First-principles data

formula & case & method & remark & passivation reaction energy (negative if exothermic) exchanging atoms with O2 molecules (Fermi level at mid-gap of 4H-SiC) [eV] & passivation reaction energy (negative if exothermic) from H2O, releasing H2 (Fermi level at mid-gap of 4H-SiC) [eV] \\
\hline
a Si dangling bond (backed by two C and one N) with added O near the interface of nitrided SiO2 on 4H-SiC(11-20) & 0.7 Å into the 4H-SiC from interface 2 & r²SCAN & one site in one model; the site was built around H, so may be tight; a lower structure may be missing; not checked against measurements & -3.15 & -0.67 \\